First-principles data

| Formula | Space group | Case | Theory | Calculated band gap [eV] |
|---|---|---|---|---|
| trigonal Nb4Mo3Ni2 | P-3m1 | -1.5% uniaxial strain along [1-100] | HSE06 | 0.00 |
| rhombohedral ordered Zn0.25Hg0.75S0.25Te0.75 | R3m | - | HSE06 | 0.00 |
| h-TiAl2 | - | +2.25% biaxial strain in the (100) plane, other dimensions held | r2SCAN | 0.00 |
| orthorhombic ordered Ga0.5Al0.5As0.25Sb0.75 | Pmm2 | Pmm2 order | r2SCAN50 | 2.91 |
| NiAs-type TiTe | P63/mmc | at 3 GPa | optB86b-vdW | 0.00 |
| trigonal Cu3PO4 | P-3m1 | - | HSE06+D3(BJ) | 1.87 |
| monoclinic ordered BeZn0.5Hg2.5S4 | C2 | - | HSE06 | 1.70 |
| tetragonal BaZnPb2 | I4/mmm | - | HSE06 | 0.00 |